Calculated properties

| Formula | System | Theory | Remark | Mean static electronic polarizability [Å³] |
|---|---|---|---|---|
| gaseous Mo(tBu)Cl5 | name: (tert-butyl)pentachloromolybdenum | ωB97M-V without VV10//ωB97X-D3(BJ) | not checked against measurements | 27.2 |
| gaseous SnHCl | name: chlorohydridotin | ωB97M-V without VV10//ωB97X-D3(BJ) | not checked against measurements | 8.72 |
| gaseous MoCpF | name: (cyclopentadienyl)fluoromolybdenum | ωB97M-V without VV10//ωB97X-D3(BJ) | not checked against measurements | 13.0 |
| gaseous ZnF(acac) | name: (acetylacetonato)fluorozinc | ωB97M-V without VV10//ωB97X-D3(BJ) | not checked against measurements | 13.6 |
| gaseous WCpH | name: (cyclopentadienyl)hydridotungsten | ωB97M-V without VV10//ωB97X-D3(BJ) | not checked against measurements | 14.5 |
| gaseous SnH3Ph | name: trihydrido(phenyl)tin | ωB97M-V without VV10//ωB97X-D3(BJ) | not checked against measurements | 16.6 |
| gaseous SiPh | name: phenylsilicon | ωB97M-V without VV10//ωB97X-D3(BJ) | not checked against measurements | 16.1 |
| gaseous GeCl(OMe) | name: chloro(methoxo)germanium | ωB97M-V without VV10//ωB97X-D3(BJ) | not checked against measurements | 9.35 |
| gaseous Nb(OEt)5 | name: pentaethoxoniobium | ωB97M-V without VV10//ωB97X-D3(BJ) | not checked against measurements | 29.2 |
| gaseous HfHCl3 | name: trichlorohydridohafnium | ωB97M-V without VV10//ωB97X-D3(BJ) | not checked against measurements | 12.2 |
| gaseous Mg(SiH3)Cl | name: chloro(silyl)magnesium | ωB97M-V without VV10//ωB97X-D3(BJ) | not checked against measurements | 11.4 |
| gaseous GaCpMe | name: (cyclopentadienyl)(methyl)gallium | ωB97M-V without VV10//ωB97X-D3(BJ) | not checked against measurements | 15.7 |
| gaseous Mn(O2CH)2 | name: bis(formato)manganese | ωB97M-V without VV10//ωB97X-D3(BJ) | not checked against measurements | 8.44 |
| gaseous YMe | name: methylyttrium | ωB97M-V without VV10//ωB97X-D3(BJ) | not checked against measurements | 21.1 |
| gaseous PCl2(NCO) | name: dichloro(isocyanato)phosphine | ωB97M-V without VV10//ωB97X-D3(BJ) | not checked against measurements | 11.5 |
| gaseous S(OH)(OEt) | name: ethoxo(hydroxo)sulfur | ωB97M-V without VV10//ωB97X-D3(BJ) | not checked against measurements | 8.62 |